harmonic transition-state theory on optB88-vdW//rev-vdW-DF2 predicts that Co(CH₂CHCH₂)(CO)₃* → Co(CH₂CHCH)(CO)₃* + H* on Co-precovered Co/Si-terminated CoSi(100) (20.5 Co/nm²) (supercell area of 1.56 nm²) (remark: the same calculation in rev-vdW-DF2 missed its lab check on clean surfaces' barriers; DFT didn't follow the whole path; may be too fast, as any rise to the separated fragments isn't counted) has a log10 of the reaction probability per incident gas molecule at 300 °C of 0.0.

r2SCAN+rVV10 gives a supported Fe6 cluster on the bare (101̄0) facet of ZnO in the wurtzite (B4) structure (unreacted on the surface) (remark: this method missed its lab check; a larger cell may hold a lower, longer shape; rests on an intact structure that is metastable against reacting with the surface; the flat form isn't level) a heaped or upright form energy, taken relative to the flat-lying form of -0.05 eV.

binary-encounter-Bethe (BEB) theory on G0W0 levels//ωB97X-D3(BJ) predicts that gaseous AsOI2 (name: diiodooxoarsenic) (remark: not checked against measurements) has an electron-impact ionization rate constant (Maxwellian EEDF, Te = 2 eV) of 6.4e-16 m³/s, an electron-impact ionization rate constant (Maxwellian EEDF, Te = 3 eV) of 4.9e-15 m³/s, an electron-impact ionization rate constant (Maxwellian EEDF, Te = 5 eV) of 2.9e-14 m³/s and an electron-impact ionization rate constant (Maxwellian EEDF, Te = 10 eV) of 1.3e-13 m³/s.

rev-vdW-DF2 gives HCHO* → HCO* + H* on Rh(100) (remark: not checked against measurements) a reaction energy for separately adsorbed reactants and products of -0.58 eV.

r²SCAN predicts that rock salt Al0.75Sc0.25N with C on 2.08% of the anion sites and O on 2.08% of the anion sites (cell and ions relaxed to zero stress, single Al₃₆Sc₁₂CN₄₆O SQS cell) (remark: not checked against measurements) has an a lattice parameter of 4.180 angstrom.

DD-RSH-CAM gives a Pt-for-In substitution (Pt_In) in Al7 In1 N8 (space group Cm) (alloy with an ordered atomic arrangement) a ZPL (h⁺ capture at q = -1) of 3.29 eV, a reorganisation energy λ for hole capture by a centre of charge -1 of 0.75 eV, an avg. phonon energy (h⁺ capture at q = -1) of 65 meV, a lower limit of the Huang-Rhys parameter for hole capture at q = -1 of 11.4, a classical barrier height Eb for nonradiative h⁺ capture at q = -1 of 2.16 eV and a vertical emission energy for radiative hole capture by the -1 state of 2.54 eV.

r2SCAN with half a core hole predicts that an O atom (neighbours Ga at 1.84 Å (which has 4 O), Ga at 1.87 Å (4 O), Ga at 1.88 Å (5 O); 1.93 Å from the defect) at an O vacancy (charge +2; the missing O was bonded to 3 Ga; nearest metals Ga at 2.0 Å, Ga at 2.1 Å, Ga at 2.7 Å, Ga at 2.9 Å and Ga at 3.3 Å) in amorphous GaZnO_x (Ga/Zn = 5/1) (1 eV broadening, energies calibrated against the measured ZnO peak) (remark: not checked against measurements; a learned potential made the glass; includes a lasting rearrangement of the glass) has an oxygen K-edge photoabsorption cross section at peak 1 of 2 of 1.33 Mb and a maximum cross-section σ_max of O K-edge absorption peak 2 of 2 of 1.42 Mb.

HSE gives a Sb-for-Ge substitution (Sb_Ge) in Ge4 S3 Se1 (space group P1̄) (ordered alloy, site 2i, nearest neighbors S ×3, mean distance 2.44 Å, μ set to pure-element values) (remark: not checked against measurements) an energy of defect formation with the Fermi level at the gap centre of 0.62 eV, a defect charge state q (EF at midgap) of 1 e, a defect formation energy at the valence band maximum (q = +1) of -0.20 eV and a defect formation energy at the valence band maximum (q = -1) of 2.23 eV.

GGA-PBEsol gives the band of the O-H stretch of OH bonded to Hf (the higher in wavenumber of 2 such; one mode per cell) at the reacting site before the step O-HfCl(OH)2* + H2O → O-Hf(OH)3* + HCl (earlier: HfCl4 binds at O-H and loses Cl as HCl, then H2O replaces the grafted group's Cl with OH, releasing HCl (twice)) on α-cristobalite SiO₂(101) surface with 4.9 single silanol groups per nm² (1.6 nm² surface cell) a mean bond distance of the stretching bonds of 0.969 angstrom.

r²SCAN predicts that an O atom (bonded to 4 In; 3.51 Å from the defect) at an O vacancy with one H 2.3 Å away (charge -1; as H on metal; the missing O was bonded to 3 In; the metals nearest to the vacant site are In at 1.5 Å, In at 1.9 Å, In at 2.3 Å, In at 3.1 Å and In at 3.5 Å) in amorphous In-Ga-Zn oxide (In:Ga:Zn = 10:1:1) (remark: such values missed their lab check; a learned potential made the glass; it may ionize in a larger cell; metals trap two of the electrons, and in HSE06 such forms are almost never as stable as charge +1) has a ¹⁷O NMR quadrupolar coupling parameter C_Q of 3.20 MHz and an EFG tensor asymmetry of 0.56.

r2SCAN+rVV10 predicts that the band of the antisymmetric Hf-O stretch of O bonded to three Hf and Mo (mixed with the Hf-F stretch of F bonded to Hf and Mo; one mode per cell) at the reacting site after the step MoF6 → MoF5* + F* on bare monoclinic HfO2(-111) (1.3 nm² cell) (remark: such values missed their lab check in r2SCAN+rVV10; other bonds also changed, which the equation doesn't show; the product may have lower forms; less sure, as it couples to atoms that were held) has a ν̃_harm of 559 1/cm.

r²SCAN predicts that Cu on Nb's site in B-Nb2O5 (space group C2/c) (remark: this charge state isn't settled) has a QTAIM charge of the Cu atom with the defect in the +4 charge state of 1.45 e and a QTAIM charge of the Cu atom with the defect in the +3 charge state of 1.44 e.

HSE06 on r2SCAN geometries gives an H atom (neighbours Ga at 1.52 Å (which has 3 O); nearest O at 2.32 and 2.63 Å) at an O vacancy holding one H (charge -1; as H on metal; the missing O was bonded to 1 In, 1 Ga and 1 Zn; nearest metals Zn at 1.7 Å, In at 1.9 Å, Ga at 2.3 Å, Ga at 2.6 Å and Ga at 3.1 Å) in amorphous InGaZnO4 (remark: such values missed their lab check, which had only other elements; a learned potential made the glass; it may ionize in a larger cell; metals trap two of the electrons, and in HSE06 such forms are almost never as stable as charge +1) a ²H quadrupolar coupling constant (C_Q) of 0.083 MHz and an EFG tensor asymmetry of 0.06.

r2SCAN+rVV10 gives polar orthorhombic (Pca21) Hf0.5Zr0.5O2 with Ga on 12.5% of the cation sites and compensating vacancies on 3.12% of the O sites ((001) film at -2% biaxial strain, one quasi-random Hf14Zr14Ga4O62 cell, uniform polarization reversal through the tetragonal structure) (remark: the tetragonal structure is distorted) a volume per cation at the transition state of 32.39 Å^3 and a theoretical bandgap (at the transition state) of 3.4 eV.

r²SCAN gives a pair made of Si on the N site and an Al-for-Si substitution (Si_N–Al_Si) in beta-silicon nitride (space group P6₃/m) (nitrogen site having 3 silicon neighbours, mean distance 1.73 Å, excess of spin-up over spin-down worth 1 μB at charge +1 and 0 μB at charge 0) (remark: one charge is never the lowest (negative U); the pair isn't bound at some charges; such values missed their lab check) a spectral width of the emission at T = 0 K (e⁻ capture, initial q = +1) of 0.60 eV.

RPBE predicts that Ru transport along the coincidence interface of Cu(111) with Ti(0001) (near-coincidence match 4:3, rotated through 30°, Ti layer strained in plane by -0.6% and -0.6%) (remark: the same calculation in r2SCAN missed its lab check; an idealized interface; metastable, as the host can rebuild around the defect; the defect probably lies lower away from the interface) has an E(Ru interstitial or interstitialcy) − E(most stable Ru state there) of 1.06 eV.

r²SCAN predicts that SiGe (F-43m) with a substitutional zinc concentration of 1.5×10²¹ cm⁻³ (6.25% of the germanium sublattice) (neutral dopants arranged periodically in an ordered alloy, fixed undoped r2SCAN cell, without spin-orbit interaction) (remark: the same calculation in HSE06 missed its lab check) has a theoretical Δ(EC − EV) on doping for the host-like band edges of -0.211 eV.

HSE06-D3(BJ)//r2SCAN+rVV10 predicts that the reaction O-H* + WF6 → O-WF5* + HF (first ligand exchange) on hydroxylated α-Al₂O₃(0001) slab carrying 5.1 terminal OH and 5.1 bridging OH groups per square nanometre (cell area 1.37 nm²) (remark: not checked against measurements) has a ΔE_ads of the pre-reaction complex (negative when bound) of -0.95 eV, a reaction energy after byproduct desorption, relative to the separated reactants of -0.84 eV, a ΔE (separated reactants → adsorbed products, before desorption) of -1.75 eV and an energy cost of releasing the product molecule from the surface into the gas phase of 0.92 eV.

transition-state theory on RPBE with r2SCAN+rVV10's prefactor gives a single adatom of Mo on Ta(110) with one quarter of its top-layer sites taken by Mg (remark: not checked against measurements; the adatom is metastable, as it's lower once it enters or rearranges the surface; the added element's arrangement is assumed; the prefactor is assumed, and may be tenfold off) a single-path rate of place exchange between adatom and surface atom at 25 °C of 0.84 s⁻¹, a single-path rate of place exchange between adatom and surface atom at 100 °C of 340 s⁻¹, a single-path rate of place exchange between adatom and surface atom at 250 °C of 330000 s⁻¹ and a single-path rate of place exchange between adatom and surface atom at 400 °C of 1.5e+07 s⁻¹.

PBE0-D3(BJ) on r2SCAN+rVV10 geometries gives the reaction Ge-Ge + CH3OH → Ge-OCH3 + H-Ge of one molecule with one Ge-Ge bond in amorphous GeSe (at one 2.47 Å bond picked as typical, with the attacked Ge bonded to 2 Se and 2 Ge, and the leaving Ge to 2 Se and 2 Ge at angles of 91°, 102° and 151° to the bond) (remark: a learned potential made the glass) a theoretical Γ-point band gap of the cell before the molecule is introduced of 1.97 eV, a theoretical supercell band gap at Γ with the unreacted molecule nearby of 1.92 eV, a theoretical gamma-point energy gap of the simulation cell at the TS geometry of 1.91 eV and a theoretical cell bandgap at the Γ point after the reaction of 1.92 eV.

DD-PBE0 on HSE06 geometries gives a pair made of a S substitutional and a B substitutional (S_C–B_C) in diamond (carbon) (charge 0, spin 1/2, about Cs symmetry, nucleus: C with 4 C at 1.52 to 1.55 Å, 3.92 Å from the atom with the most spin, mean of 2 alike) a carbon-13 contact hyperfine coupling of 25.2 MHz, a b(¹³C) (where A∥ = a + 2b) of 1.44 MHz and a Voronoi spin population of the atom of 0.016 electrons.

r2SCAN on r2SCAN+rVV10 geometries gives a C atom (bonded to 3 H and N; one of 4 alike) of intact adsorbed Mo(NtBu)2(NMe2)2 on (2×2)-O/Ru(0001) (0.25 ML, hcp hollow) (adsorption density 0.57 nm⁻²) a Q_Bader of C (ground state) of 0.29 e, a net Bader charge of the core-ionized carbon atom, core-hole charge included of -0.80 e, a gain in QTAIM electron population of the adsorbate due to the core hole (exaggerates the charge transfer) of 0.55 and a range of initial-state C 1s core-level shifts among like atoms (max − min) of 0.19 eV.

r²SCAN gives indium interstitial in hydrogenated SiCN glass, 21 at.% hydrogen (in the +1 charge state, mean over the most stable site of each cell) (remark: this method missed its lab check; the glass is a bond-switching model; the guest binds to a flaw of the glass in some cells) a minimum interatomic distance to In of 2.63 angstrom.

harmonic transition-state theory on r2SCAN+rVV10//rev-vdW-DF2 gives the reaction SiH3CH3* → CH3* + SiH3* on Si-terminated MnP-type RhSi(011) (axes b < a < c) precovered with 12.6 Si per nm² (1.58 nm² cell) (remark: the same calculation in rev-vdW-DF2 missed its lab check on clean surfaces' barriers; the search may have missed a lower arrangement of the layer) a lg(k_fwd/s⁻¹) at 200 °C of -6.0, a lg(k_fwd/s⁻¹) at 300 °C of -3.0, a lg(k_fwd/s⁻¹) at 400 °C of -0.9, a base-10 logarithm of the per-site reverse rate constant in s⁻¹ at 300 °C and unit coverages of -11.4 and a log10 of the reaction probability per incident gas molecule at 300 °C of -15.1.